According to LDA on r2SCAN+rVV10 geometries, (001)-oriented polar orthorhombic Hf0.5Zr0.5O2 (space group Pca2_1) between short-circuited titanium-terminated TiN(111) electrodes (8 cation planes thick, ordered alloy, rock-salt TiN strained to fit the film, abrupt single-domain model, polarization counted from cubic fluorite, with 1/2 O removed and 1/2 F added for each outermost cation at its top interface) (remark: not checked against measurements) has a Δ[(φ_n,top + φ_n,bottom)/2] between polarization states (up − down) of 0.15 eV and a [E(P↑) − E(P↓)]/A of -0.04 J/m2.